First-principles data

compound	space group	system	measured	functional	remark	result
Au$_3$BiSe$_4$	I$\bar{4}$2m, no. 121	-	-	vdW-DF-cx	-	density of states within about 0.2 eV of the Fermi level 0.623 states/eV per atom
Lu2ScO2	I4/mmm	-	-	PBEsol	-	density of states within about 0.2 eV of the Fermi level 0.896 states/eV per atom; shear modulus (Hill average) 30.56 GPa; Young's modulus (Hill average) 77.82 GPa; elastic constant C11 118.7 GPa; elastic constant C12 51.62 GPa; elastic constant C13 27.02 GPa
InSiTe$_3$	C2/m, no. 12	-	-	GW (G0W0@r²SCAN)	-	calculated band gap 1.15 eV
YCrCo6	P4/mmm	-	-	PBEsol	doubtful	density of states within about 0.2 eV of the Fermi level 1.167 states/eV per atom; spin polarisation near the Fermi level -65.21 %; largest spin moment on one atom 1.255 μB; magnetocrystalline anisotropy (positive for an easy axis) -0.101 meV/atom; magnetocrystalline anisotropy per volume (positive for an easy axis) -1.359 MJ/m³; orbital moment of the most magnetic element 0.002 μB
RbErS2	R-3m	at 2 GPa	-	PBEsol	-	magnetic moment 0.75 μB/atom
HfTa$_2$SiC$_4$	P3m1, no. 156	-	-	PET-OMAD-S (machine-learned potential)	-	elastic constant C44 49.05 GPa; Poisson's ratio (Hill average) 0.353; longitudinal speed of sound in a polycrystal 5.368 km/s; transverse speed of sound in a polycrystal 2.561 km/s; elastic Debye temperature 360.4 K
Na$_2$MnF$_6$	P$\bar{3}$1m, no. 162	FM	-	G0W0+BSE	-	binding energy of the lowest direct exciton 5.165 eV; energy of the lowest bright exciton 5.219 eV
orpiment (As$_2$S$_3$)	P2$_1$/c, no. 14	ε_[001] = -2.4%, uniaxial	-	r²SCAN+D3(BJ)	-	electron effective mass 1.28 m_e
ZnCdAl$_4$O$_8$	F$\bar{4}$3m, no. 216	at 8 GPa	-	N12-SX	-	calculated band gap 5.51 eV
ScMn$_2$B$_6$	Immm, no. 71	ferromagnetic (110) sheets with alternating magnetization	-	r2SCAN	-	density 4.683 g/cm³; mean distance to the nearest neighbour 1.884 Å
A-type Gd$_2$O$_3$	-	biaxially strained by +0.5% in the (10$\bar{1}$0) plane	unstrained Gd2O3 (Ia-3): band gap 5.3 eV (approximate)	HSE06	doubtful: the k-points may have missed a band edge, or a crossing of bands	calculated band gap 5.53 eV
La7YO12	Pm	-	-	HSE06	-	volume 15.4 Å³/atom
Ga$_2$Al$_4$P$_3$As$_3$	Pm, no. 6	-	-	r2SCAN	-	volume 21.6 Å³/atom
CuAgGeS$_3$	Cm, no. 8	-	-	SevenNet-l3i5 (machine-learned potential)	-	lowest optical phonon at the zone centre (negative if imaginary) 45.95 cm⁻¹
HfZrPt$_2$Pd$_4$	P4/mmm, no. 123	-	-	r2SCAN	doubtful: the average over energy may be far from the value at the Fermi level itself, and can even change the other way	density of states within about 0.2 eV of the Fermi level 0.252 states/eV per atom
CuC$_4$N$_6$	P4$_2$/mnm, no. 136	-	-	PET-OMat-S+D3(BJ) (machine-learned potential)	-	formation energy 0.35 eV/atom